GGA-PBEsol gives the band of the antisymmetric C-H stretch of CH3 bonded to Si (6 modes per cell) at the reacting site before the step O-SiMe3* + Al2Me6 → O-Al2Me5* + SiMe4 (earlier: SiMe3(NMe2) binds at O-H and loses NMe2 as HNMe2) on (101) surface of α-cristobalite SiO$_2$ with 4.9 Q³ silanols/nm² (1.6 nm² supercell) (remark: not checked against measurements; rough, from few k-points) an IR band intensity per simulation cell (sum over both field directions parallel to the surface) of 15 km/mol.